crystal & case & theory & remark & piezoelectric charge constant d33 [pm/V] & piezoelectric charge constant d31 [pm/V] & piezoelectric charge constant d15 [pm/V] & d33,f piezo coefficient of a clamped thin film (c-axis direction) [pm/V] \\
\hline
wurtzite AlN with 8.33% La on the cation sublattice, the La atoms filling neighboring basal planes in turn & Al₄₄La₄N₄₈ supercell, cell relaxed to zero stress, no domain walls & HSE06 & the same calculation in r2SCAN+rVV10 missed its lab check & 6.7 & -2.7 & -5.5 & 4.90 \\